Task: estimate the B2GP-PLYP-D3(BJ)//ωB97X-D3(BJ) result for gaseous HBr (name: hydrogen bromide).
Answer: vertical ionization energy 11.49 eV

Task: estimate the HSE06 result for Li on Si's site in β-Si3N4 in P63/m (remark: the host's gap may be too narrow).
Answer: transition level above valence band (0/-1) 0.83 eV, transition level below conduction band (0/-1) 4.94 eV, transition level above valence band (-1/-2) 1.47 eV, transition level below conduction band (-1/-2) 4.29 eV, transition level above valence band (-2/-3) 2.24 eV and transition level below conduction band (-2/-3) 3.53 eV

Task: estimate the vdW-DF2 result for Al(NMe2)3 adsorbed on TiN(111), with a full layer of NH in the places of the next N (coverage 1.08 per nm², intact) (remark: not checked against measurements; an idealized termination; counts from the monomer, though the vapour can be largely dimers).
Answer: adsorption energy (negative if bound) -0.44 eV

Task: estimate the scalar-relativistic r²SCAN result for an isolated neutral Sc–Y atom pair (lowest electronic state found).
Answer: highest occupied orbital energy (0.6 Å apart) -3.81 eV, highest occupied orbital energy (0.7 Å apart) -4.30 eV, highest occupied orbital energy (0.8 Å apart) -4.46 eV, highest occupied orbital energy (0.9 Å apart) -4.80 eV, highest occupied orbital energy (1 Å apart) -4.37 eV and highest occupied orbital energy (1.1 Å apart) -4.08 eV